When Ta2VC3 (P4/nmm) is calculated with DFT-PBEsol, the C33 is 668.2 GPa, the C44 is 174.9 GPa, the ν_VRH is 0.227, the longitudinal wave speed cL in a polycrystal is 7.182 km/s, the transverse sound velocity vt of the polycrystalline aggregate is 4.268 km/s and the Debye temperature ΘD from the average sound velocity is 645.8 K. We ran LAK on NaLiSeO4 (F-43m, #216) and found that its average volume per atom is 18 Å³/atom. We ran DFT-PBEsol on TaVCSi (P-3m1, #164) and found that its average volume per atom is 12 Å³/atom. We ran DFT (r2SCAN) on Mg2ZrS2O2 (Cm, #8) and found that its ρ is 3.173 g/cc, its mean nearest-neighbour distance is 2.122 Å, its a is 12.93 Å, its cell parameter along the b axis is 3.552 Å, its unit cell dimension c is 5.578 Å and its angle between the a and c axes of the conventional cell is 105.4 degrees. We ran hybrid DFT (HSE06) on SrSn2Te3 (P-3m1, #164) (on the lattice of CaSn2Te3) and found that its calculated energy gap is 1.0 eV. When Mg2CdZnTe4 (P-4m2) (+2% biaxial strain in the (110) plane) is calculated with DFT (r2SCAN), the average volume per atom is 33 Å³/atom. We ran PET-MAD-S 1.6 (machine-learned potential) on Mg4Sc4ZnCu (Cmmm) and found that its Voigt–Reuss–Hill shear modulus is 29.09 GPa, its Young's modulus (Voigt–Reuss–Hill average) is 73.39 GPa, its Γ-point frequency of the computational cell's topmost phonon branch is 264.5 cm⁻¹, its mixing energy relative to Mg2Sc2Cu and Mg2Sc2Zn in the I4/mmm structure is 2.672 meV per atom, its ν_VRH is 0.262 and its longitudinal wave speed cL in a polycrystal is 5.296 km/s. We ran vdW-DF-C09 on La2Au3Zn (Pmm2, #25) and found that its calculated energy gap is 0.0 eV. We ran hybrid DFT (HSE06) on Ba2Rh2Zn (R-3m, #166) (-2.4% biaxial strain in the (0001) plane, other dimensions held) and found that its calculated energy gap is 0.0 eV. We ran PET-OMat-S+D3(BJ) (machine-learned potential) on SrIn2I4 (C2/m, #12) and found that its average volume per atom is 41 Å³/atom. We ran HISS on Lu2PbI2 (R-3m, #166) (-0.75% biaxial strain in the (0001) plane) and found that its calculated energy gap is 0.5 eV. When Ag4Zn2Si2Se3S5 (P1, #1) (+4.5% uniaxial strain along [100], other dimensions held) is calculated with DFT-PBEsol (remark: doubtful), the static k value is 11.